[PW6B95-D3(BJ)//ωB97X-D3(BJ)] gas-phase ligand exchange between SnCl2 and AlH3 to form SnHCl and AlH2Cl (remark: not checked against measurements): enthalpy change of the reaction at 298 K = -11.0 kJ mol⁻¹